First-principles data

1. oxygen vacancy close to the interface between amorphous SiO$_2$ and (-201) β-Ga$_2$O$_3$, β-Ga$_2$O$_3$ side of interface 2, 6.1 Å deep, site bound to 4 Ga atoms: HSE06 (remark: one site in one model; a metastable level; this method missed its lab check) (+1/0) charge transition level above the VBM of β-Ga$_2$O$_3$ 2.59 eV, transition level below conduction band of β-Ga2O3 (+1/0) 1.60 eV, (+1/0) charge transition level above the VBM of amorphous SiO$_2$ 3.00 eV, CTL (+1/0) depth below the a-SiO$_2$ CBM 4.47 eV